{"compound": "H2 Mn1 O2", "system": "nanosheet, -1% in-plane biaxial strain", "method": "HSE06", "net magnetic moment [μB per atom]": 1.00}